Simulation summary

* orthorhombic TiSi (Cmmm): rev-vdW-DF2 DOS within ~0.4 eV of E_F 0.612 states/eV per atom
* Mg4I3Br5, S_I defect (site 2 of 3) in a sheet, 11.1% S doping: r2SCAN+rVV10 ionization potential (IP) 6.77 eV